First-principles data

At the r2SCAN level, Sc2AsSe (P4/mmm) shows an energy of formation of -1.76 eV per atom.
According to PET-OMat-S (machine-learned potential), ScB3N4 (P-4m2) has an energy of formation of -0.90 eV per atom.
According to HSE06, Sn5Ge4Si (I-4) has an energy of formation of 0.06 eV per atom.
According to LDA, KGaSe2 (I-42d) has an energy of formation of -0.92 eV per atom.
According to optB88-vdW, Zn2Ga2S5 (P-3m1) has an energy of formation of -0.77 eV per atom.
At the PET-OMAD-S (machine-learned potential) level, Ta4Pt (Fmmm) shows an energy of formation of -0.22 eV per atom.
According to PET-OMat-S (machine-learned potential), LaRuSn (P4/nmm) has an energy of formation of -0.53 eV per atom.
According to HSE06, Tl2SeSO5 (P1) has an energy of formation of -0.91 eV per atom.
According to MACE-MPA-0+D3(BJ) (machine-learned potential), ordered Mg0.25Cd0.25Zn0.5Se0.25S0.75 (Cm) has an energy of formation of -0.92 eV per atom.
According to HSE06+D3(BJ), ordered SeIBr0.25Cl0.75 (P1) has an energy of formation of -0.29 eV per atom.
At the PET-OMAD-S (machine-learned potential) level, ordered In0.5Ga0.5As0.5P0.5 (Cc) shows an energy of formation of -0.27 eV per atom.
According to optB86b-vdW, Rh7Al (Fm-3m) has an energy of formation of -0.26 eV per atom.
At the r2SCAN level, ordered Cd0.5Hg0.5S0.5Te0.5 (Pmm2) shows an energy of formation of -0.45 eV per atom.
According to MACE-MPA-0 (machine-learned potential), Sr2As2O2S3 (C2/m) has an energy of formation of -1.49 eV per atom.
At the r2SCAN+rVV10 level, CaNiSi2 (P6_3/mmc) shows an energy of formation of -0.61 eV per atom.
At the r2SCAN level, Mg3CdF8 (Immm) shows an energy of formation of -3.46 eV per atom.
According to AM05, CoNiCuGa2 (P3m1) has an energy of formation of -0.19 eV per atom.
According to r2SCAN+rVV10, Sn2Ge2STe2Se (Pm) has an energy of formation of -0.24 eV per atom.
At the r2SCAN+SOC level, ordered SnSe0.6Te0.4 (C2/m) (remark: doubtful: it includes the strain energy of another functional's geometry) shows an energy of formation of -0.33 eV per atom.
At the LDA level, ordered TiNiGe0.5Si0.5 (R3m) shows an energy of formation of -0.81 eV per atom.
According to BLYP, MgScCuSn (F-43m) has an energy of formation of -0.23 eV per atom.
At the PBEsol level, HfV2C2 (Immm) shows an energy of formation of -0.72 eV per atom.
At the r2SCAN level, Ta3Li2 (I4/mmm) shows an energy of formation of 0.38 eV per atom.
According to r2SCAN, Sc2Ir (I4/mmm) has an energy of formation of -0.76 eV per atom.
At the PBEsol level, BaSrMgAs2 (Cmc2_1) shows an energy of formation of -1.09 eV per atom.
At the MACE-MPA-0 (machine-learned potential) level, Rh2Ni2Mg3In (Fmmm) shows an energy of formation of -0.36 eV per atom.
Experimentally, K2O (cubic, Fm-3m) has a formation enthalpy of -363 kJ/mol. At the PBEsol+D3(BJ) level, K2O (P4_2/mnm) shows an energy of formation of -1.25 eV per atom.
At the MACE-MPA-0 (machine-learned potential) level, CuAg2SbTe4 (Cmmm) shows an energy of formation of -0.05 eV per atom.
According to HSE06, SrIn5 (F-43m) (remark: doubtful: it includes the strain energy of another functional's geometry) has an energy of formation of -0.18 eV per atom.
According to SevenNet-0 (machine-learned potential), Ga2BiPO8 (Cmmm) has an energy of formation of -1.45 eV per atom.
According to PBEsol+D3(BJ), Cu2TeI3Br3 (P1) (remark: doubtful: this method may have relaxed the cell to another structure than the given one) has an energy of formation of -0.50 eV per atom.
According to HSE06, AgCuAl (Ama2) has an energy of formation of -0.12 eV per atom.